optB88-vdW//r²SCAN+rVV10 gives the reaction Hf(NMe2)4 → HfC8H24N4(H)* (in which the surface's O-H bond parts, with what it took from the surface in brackets; Hf(NMe2)4 = tetrakis(dimethylamido)hafnium) at a full inhibitor layer of pinacolborane (bound by HBpin + H* → BC6H12O2* + H2; 3.3 per nm²), less one molecule per cell, on amorphous HfO2 with 6.7 OH per nm² (1.19 nm² cell) (remark: not checked against measurements; one patch of a glass that a learned potential made) a reaction energy before product desorption, relative to the separated reactants of -0.81 eV.
optB88-vdW//r²SCAN+rVV10 gives the reaction MoCl5 → MoCl4* + Cl* at a full inhibitor layer of acetone (bound by acetone → C3H5O* + ½ H2; 3.4 per nm²), less one molecule per cell, on bare TiN(100) (1.78 nm² cell) (remark: not checked against measurements) a reaction energy before product desorption, relative to the separated reactants of -3.12 eV.
optB88-vdW//r²SCAN+rVV10 predicts that the reaction HfCp2Me2 → C12H15Hf* + H* (by C-H scission; HfCp2Me2 = bis(cyclopentadienyl)dimethylhafnium) at a full inhibitor layer of bis(dimethylamino)dimethylsilane (bound by SiMe2(NMe2)2 → SiC6H17N2* + ½ H2; 1.9 per nm²) on pristine Ru(0001) (A = 1.57 nm² per cell) (remark: not checked against measurements; the inhibitors move aside, over an unknown barrier) has a reaction energy before product desorption, relative to the separated reactants of 0.33 eV.